DFT results

crystal & symmetry & system & functional & remark & result \\
\hline
reaction Ru(dmpd)2(g) + 39/2 O2(g) → Ru(s) + 14 CO2(g) + 11 H2O(g) & - & dmpd: 2,4-dimethylpentadienyl & rev-vdW-DF2 & this method missed its lab check, putting depositions too far uphill & electronic energy of reaction -80.86 eV; reaction free energy at 200 °C with each gas at 1 bar -83.22 eV; reaction free energy at 300 °C with each gas at 1 bar -83.81 eV; reaction free energy at 400 °C with each gas at 1 bar -84.40 eV \\
Hf$_{0.5}$Zr$_{0.5}$O$_{2}$ in the polar orthorhombic Pca2_1 phase & - & (111) film at +2% biaxial strain, one quasi-random Hf16Zr16O64 cell, uniform polarization reversal with the polar and spacer layers swapping roles & HSE06 on r2SCAN+rVV10 geometries & another path to the same state is lower & computed energy gap (at the transition state) 6.24 eV \\
HfF$_{4}$ bulk & C2/c & etch reaction HfF4(s) + 2 pyridine(g) → HfF4(py)2(g) (py = pyridine) & r2SCAN+rVV10 & - & net reaction energy per atom removed 0.45 eV \\
amorphous SiO2 with 4.1 OH per nm² & - & reaction [C5H15N2Si]* + Ru(tmm)(CO)3 → [C5H15N2Si]Ru(tmm)(CO)2* + CO (Ru(tmm)(CO)3 = tricarbonyl(trimethylenemethane)ruthenium) at a full inhibitor layer of tris(dimethylamino)(methyl)silane (bound by SiMe(NMe2)3 + H* → SiC5H15N2* + C2H7N; 1.4 per nm²), 1.45 nm² cell, gas at 10 Pa & transition-state theory on HSE06-D3(BJ)//r2SCAN+rVV10 & not checked against measurements; an unconfirmed saddle; one patch of a glass that a learned potential made; the slab has a lower form; with estimated vibrations & common logarithm of the forward reaction rate coefficient (per second, from the adsorbed state) at 250 °C -8.5 \\
bare W(110) & - & reaction AlMe3 → C3H8Al* + H* (by C-H scission; AlMe3 = trimethylaluminium) at a full inhibitor layer of bis(dimethylamino)dimethylsilane (bound by SiMe2(NMe2)2 → SiC4H12N* + C2H6N*; 1.3 per nm²), 1.48 nm² cell & r2SCAN+rVV10 & not checked against measurements & energy of the adsorbed products relative to the separated reactants -1.48 eV \\
gaseous AgO & - & name: silver monoxide & ωB97M-V//ωB97X-D3(BJ) & not checked against measurements; may be wrong, to judge by measurements & electron affinity E(optimized neutral) − E(optimized anion) 1.17 eV \\
amorphous InGaZnO$_{4}$ cooled from the melt at 3 K/ps & - & O atom (bonded to 2 Ga and 1 Zn; 2.65 Å from the defect) at an O vacancy (charge 0; the missing O was bonded to 2 In and 1 Ga; nearest metals Ga at 1.5 Å, In at 1.8 Å, In at 2.4 Å, Zn at 3.2 Å and Zn at 3.2 Å) & LAK on r2SCAN geometries & such values missed their lab check; a learned potential made the glass & C_Q(¹⁷O) 4.71 MHz \\
zinc-blende GeSi & - & Ag dopant on a Si site, an ordered alloy, in its lowest form at each charge & hybrid DFT (HSE06) & the spin is unsure; not checked against measurements & defect relaxation volume in charge state -1 at E$_{F}$ = E$_{VBM}$ 7.4 Å³; charge-state -1 relaxation volume, Fermi level pinned to the conduction band edge 10.2 Å³; biaxial strain coefficient of the defect formation energy ((001) plane, tensile positive), lowest value over all orientations, charge state -1, Fermi energy at the valence-band edge -87 meV/%; maximum dE_f/dε over defect orientations for biaxial tensile strain in the (001) plane, q = -1, E$_{F}$ at the VBM -32 meV/%; rate of change of the formation energy with uniaxial-stress tensile strain along [110], q = -1, Fermi energy at the valence band edge, lowest value over orientations -86 meV/%; formation energy change per unit tensile strain under [110] uniaxial stress, highest value over orientations, q = -1, E$_{F}$ at the valence band maximum 2 meV/% \\